Calculated properties

MEAM (force field) predicts that a (100) slab of Mn-Fe-Ni compound MnFeNi<sub>2</sub> (I-4m2) (7.0 Å thick) (remark: not the ground state) has a surface energy γ of 2.03 J/m².
GGA-PBEsol gives the (0001) surface of CrSi2 (P6422) (8.4 Å film) a surface energy γ of 2.18 J/m².
SCAN predicts that a (11-20)-oriented ordered PbS<sub>0.5</sub>Se<sub>0.5</sub> surface (P3m1) (10.1 Å thick) (remark: doubtful: it includes the strain energy of another functional's geometry) has a surface energy γ of 0.12 J/m².
GGA-PBEsol gives a (110)-oriented α-CsCl surface (Pm-3m) (11.5 Å thick) a surface energy γ of 0.17 J/m².